crystal  symmetry  case  functional  remark  result
F adatom on bare InAs(110)  -  -  transition-state theory on PBEsol  the same calculation in r2SCAN+rVV10 missed its lab check on barriers; the search for paths was incomplete; the prefactor is assumed, and may be tenfold off  hop frequency per pathway in the easiest direction at 25 °C 1.1e+09 s⁻¹; hop frequency per pathway in the easiest direction at 100 °C 7.8e+09 s⁻¹; hop frequency per pathway in the easiest direction at 250 °C 7.9e+10 s⁻¹; hop frequency per pathway in the easiest direction at 400 °C 3.1e+11 s⁻¹
near-interface O vacancy with added NH, for a-Al<sub>2</sub>O<sub>3</sub> on a-InGaZnO<sub>4</sub>  -  at a depth of 6.4 Å in amorphous InGaZnO<sub>4</sub> from interface 1  HSE06  one site in one model; shallow levels aren't counted; the passivant doesn't stay bonded at the defect; the defect moves or rebonds away from this site; includes a wider rearrangement of the stack; a more oxidized form may be more stable; its depth differs with its charge  q(E<sub>F</sub> = E<sub>VBM</sub>), a-InGaZnO<sub>4</sub> 6 e
Y on Mo's site beside an adatom of H in free-standing monolayer 2H-MoS2  -  -  r²SCAN+rVV10  the same atoms are lower as another defect; not checked against measurements  complex binding energy for neutral pair from neutral constituents (positive if bound) 1.50 eV
the first transition state in the aqueous oxidation of the Si-Si bond of SiF3-SiH3 (a cluster model of silicon) by H2O2 with HCl  -  3 further explicit waters, etchant at 1 mol/L, its parts already together, multistep oxidation; at this point: Si-O forms and H transfer  ωB97M-V/SMD//B3LYP-D4  -  Si-Si Wiberg bond order (bond to the leaving group) 0.91; IAO charge on the central Si atom 1.64 e; IAO atomic charge on the departing Si atom 0.32 e; Wiberg index for the partially formed Si-O bond 0.37
oxidation of the Si–Ge bond in SiGe (modeled by the cluster Si(OH)<sub>3</sub>-GeH<sub>3</sub>) by H<sub>2</sub>O<sub>2</sub> combined with HF in aqueous solution  -  3 more explicit waters, c(etchant) = 1 mol/L, etchant preassembled, oxidation in multiple steps  PBE0-D3(BJ)/SMD//B3LYP-D4  this method missed its lab check; ωB97M-V's barriers for Ge and SiGe are far above those from measured etch rates  Δ‡G at 25 °C (greatest increase from the reactants or any preceding local minimum) 80.0 kJ/mol; log10 of the Eyring rate constant per bond (s⁻¹) at 25 °C and 1 M preassociated etchant -1.2
potassium interstitial in amorphous W<sub>39</sub>Si<sub>23</sub>N<sub>38</sub>  -  seeded in the largest open-volume sites and relaxed, site-averaged  r2SCAN  a learned potential made the glass  QTAIM charge of K at the saddle point of the hop with the smallest migration barrier 0.68 e; Bader volume of K at the saddle point of the lowest-barrier hop 14.1 Å3; K magnetic moment at the saddle point of the easiest hop 0 μB; K nearest-neighbor distance in the transition state of the easiest hop 2.34 Å
TiSi (titanium silicide)  Pnma, #62  vacancy-assisted Hf migration, replacing titanium, paired with a titanium vacancy, with b < c < a  PBEsol on r²SCAN geometries  not checked against measurements; activation energies built on it missed their lab check  E<sub>m</sub> along [010] 3.54 eV; upper bound on the migration barrier for three-dimensional diffusion 4.06 eV; highest saddle-point energy for solute jumps, relative to the most stable solute–vacancy pair 3.30 eV
gas-phase oxidative addition NbCp(CO)3 + Si2H6 → Nb(SiH3)2Cp(CO)3  -  -  ωB97X-D3(BJ)  -  distance between the formerly bonded Si atoms in the product 3.01 Å; Si–Si Mayer bond order in the product (cleaved bond) 0.08; niobium–silicon separation, shorter new bond in the product 2.63 Å; product-state Mayer bond order of the shorter Nb-Si bond formed 0.84; equilibrium Nb-Si distance of the longer new bond in the product 2.70 Å; product Nb-Si Mayer bond order, longer of the new bonds 0.77
3C-SiC  -  Cu at the C position, neutral charge state, spin moment 3 μ<sub>B</sub>, defect density 1×10²⁰ cm⁻³, within the RTA at 300 K  PBEsol (partly with r²SCAN force constants) + T-matrix and Boltzmann transport  the same calculation in r2SCAN missed its lab check; leaves out scattering by the defect's spin or reorientation; may not be converged in the phonon mesh; from a small supercell, whose images affect the defect strongly  50% accumulation frequency of the lattice thermal conductivity 2.2 THz; phonon mean free path Λ corresponding to a normalized cumulative thermal conductivity of 50% 1100 nm
dissociation of adsorbed HCOOH to adsorbed CHOH and O on Ru(0001) with 2.5 preadsorbed acetylacetonate ligands per nm²  -  1.59 nm² cell, acac: acetylacetonate  r²SCAN+rVV10//rev-vdW-DF2  the same calculation in rev-vdW-DF2 missed its lab check on clean surfaces' barriers; the clean surface's cell may differ in width  change in transition-state energy from the clean surface, with both energies relative to the gas 0.50 eV
ZrCl<sub>4</sub> adsorbed on AlN(10-10) with one NH<sub>2</sub> on each top Al and one H on each top N  -  associative (non-dissociative) adsorption at 1.08 nm⁻²  HSE06-D3//r²SCAN+rVV10  not checked against measurements  ΔE<sub>ads</sub> (negative means binding) -2.39 eV
m-ZrO<sub>2</sub>  -  C at the O position, 3-fold Zr-coordinated O site, mean distance 2.09 Å, total magnetic moment 1 μB for q = +5 and 0 μB for q = +4, metastable configuration for q = +4  r²SCAN + one-dimensional multiphonon theory with HSE06 coupling  it has rearranged away from the named sites; one charge is never the lowest (negative U); other routes probably dominate; such values missed their lab check badly, and real capture can be far faster  direct multiphonon electron capture cross-section at 300 K, charge state +5 3.9e-15 cm²
near-interface Si dangling bond (three N neighbours) with an extra Br, Si<sub>3</sub>N<sub>4</sub> on polar-face GaN  -  Si<sub>3</sub>N<sub>4</sub>/GaN interface #2 (N-polar, (000-1)), 1.0 Å on the amorphous Si<sub>3</sub>N<sub>4</sub> side  HISS  one site in one model; the site was built around H, so may be tight; a lower structure may be missing; the defect moves or rebonds away from this site; not checked against measurements  energy change upon passivation, with atoms supplied by or released as Br<sub>2</sub> molecules and the Fermi energy at the center of the GaN bandgap (negative when exothermic) -0.65 eV; reaction energy of passivation by HBr with 1/2 H<sub>2</sub> released (negative if exothermic), E<sub>F</sub> at mid-gap of GaN -0.09 eV
monoclinic HfO2  P21/c  W on Hf's site next to interstitial H, charge 0, spin 1/2, about C1 symmetry  PBEsol on HSE06 geometries  -  spin population summed over all H atoms 0.00 electrons; spin population summed over all Hf atoms 0.06 electrons; spin population summed over all O atoms 0.23 electrons; spin population summed over all W atoms 0.71 electrons
the reaction Co(iPr-dad)2* → Co(CH3CH(CH3)NCHCNCH(CH3)CH3)(iPr-dad)* + H* on Si-terminated CoSi2(111) precovered with 4.0 CH3 per nm²  -  1.49 nm² cell, iPr-dad: 1,4-diisopropyl-1,4-diazabutadiene  r²SCAN+rVV10//rev-vdW-DF2  the same calculation in rev-vdW-DF2 missed its lab check on clean surfaces' barriers; the layer rearranges into a higher form than its reference, and a lower one may exist; any barrier to entering the layer is left out  TS energy vs. gas-phase reactant -0.24 eV
amorphous In-Ga-Zn oxide (In:Ga:Zn = 2:3:1)  -  O atom (bonded to 3 In and 1 Ga; to 2 In and 1 Ga without the defect; 3.52 Å from the defect) at an O vacancy (charge +2; the missing O was bonded to 1 In and 2 Ga; nearest metals Ga at 2.0 Å, In at 2.0 Å, Ga at 3.0 Å, Ga at 3.1 Å and Ga at 3.5 Å)  HSE06 on r²SCAN geometries  such values missed their lab check; a learned potential made the glass  ¹⁷O C_Q 3.23 MHz
elementary step Rh(CH<sub>2</sub>CHCH<sub>2</sub>)(CO)<sub>2</sub>* → Rh(CO)<sub>2</sub>* + CH<sub>2</sub>CHCH<sub>2</sub>* over the Al/Rh termination of RhAl(110) after deposition of 15.8 Al atoms per nm²  -  surface cell area 1.01 nm²  rev-vdW-DF2  this method missed its lab check on clean surfaces' barriers; the surface itself rearranges; DFT didn't follow the whole path; the saddle is mainly another motion than the bond's breaking; it binds differently on the clean surface  change in transition-state energy from the clean surface, with both energies relative to the gas 0.66 eV
NiSi (nickel silicide)  Pnma, #62  unsupported 0.83-nm-thick nanosheet with (010) faces, made, 5-atomic-layer film with current flowing along [001] at 300 K  PBEsol on rescaled r²SCAN geometries  not checked against measurements  fraction of bulk conductivity at the same constant scattering time 0.453
W(001)/o-Hf<sub>0.5</sub>Zr<sub>0.5</sub>O<sub>2</sub>/W(001) capacitor with an excess of 6.0 O/nm²  -  O atom (bonded to 2 Zr at 2.11 to 2.18 Å and 1 W at 2.11 Å; 1.8 Å from the defect's centre; 2.0 Å into the orthorhombic Hf0.5Zr0.5O2 from the electrode's outer plane that the polarization points towards) at an O vacancy (2.1 Å into the orthorhombic Hf0.5Zr0.5O2 from the electrode's outer plane that the polarization points towards) in a stack  LAK ΔSCF on r²SCAN geometries  atoms' shifts narrowly missed their lab check; one small model of the interface; the stack has a lower, rebuilt form; the oxide's binding energies are probably too high  O 1s CEBE (zero at E<sub>F</sub>, scale calibrated to one measured line) 530.34 eV
reaction HBr* → Br* + H* on Sc/Si-terminated ScSi(010) (axes c < a < b)  -  -  harmonic transition-state theory on RPBE//rev-vdW-DF2  the saddle is mainly another motion than the bond's breaking  log10 of the forward rate constant in s⁻¹ at 200 °C 12.0; log10 of the forward rate constant in s⁻¹ at 300 °C 12.1; log10 of the forward rate constant in s⁻¹ at 400 °C 12.2; log₁₀(k_−1/s⁻¹), reverse step, per site with θ = 1 for each reacting adsorbate, T = 300 °C -10.5; reactive sticking coefficient at 300 °C (log10) -2.2
Mn-for-Si substitutional defect at the coincidence heterointerface between C54 TiSi<sub>2</sub>(001) and Ta-terminated WC-type TaN(0001)  -  substituting on the most compressed Si site, one solute atom per 1.38 nm², matched at 7:19 surface cells, rotated by 4.2°, TaN strained by -1.2% and -1.8%, with a the shortest axis and c the longest  r2SCAN  not checked against measurements; an idealized interface, with no sites tried inside the TaN; may depend strongly on the coverage; the host has moments that may be an artifact  solute segregation energy, referenced to a substitutional site in bulk TiSi<sub>2</sub> (negative values favour segregation) -0.13 eV
β-ZrF4(-111)  -  ligand transfer F* + SOCl2 → Cl* + SOFCl, which hands Cl to a top Zr atom (originally bonded to 6 F), 1.80 nm² cell  r²SCAN+rVV10  -  r(Cl-Zr) at the TS, bond formed 2.46 Å; r(S-F) at the TS, bond formed 2.00 Å; S-Cl separation at the saddle point (bond broken in the reaction) 3.05 Å; lower bound on the imaginary frequency of the first-order saddle point 19 1/cm
fourth intermediate in the aqueous cleavage of the Si-N bond of Si(NHSiH3)2F-NHSiH3 (a cluster model of silicon nitride) by acid hydrolysis with H3O⁺  -  3 further explicit waters, etchant at 1 mol/L, associative path; at this point: adduct  ωB97M-V/SMD//B3LYP-D4  -  WBI(Si–N_leaving) 0.44; IAO charge on the central Si atom 1.81 e; IAO atomic charge on the departing N atom -0.94 e; WBI(Si–O, new bond) 0.74
reaction CoCp2* → Co(cyclo[CCHCHCHCH])(Cp)* + H* on Co/Si-terminated CoSi(100) precovered with 6.4 Cl per nm²  -  surface cell area 1.56 nm²  harmonic transition-state theory on rev-vdW-DF2  this method missed its lab check on clean surfaces' barriers; any barrier to entering the layer is left out; may be too fast, as any rise to the separated fragments isn't counted  log10(s<sub>r</sub>) at 300 °C, with s<sub>r</sub> the reactive sticking coefficient without blocking by the layer 0.0